DFT results

Calculations on a barium-for-strontium substitution in tetragonal SrGaSi (#109) (1-in-10 replacement) with HSE06 yield a substitutional energy of 0.2 eV.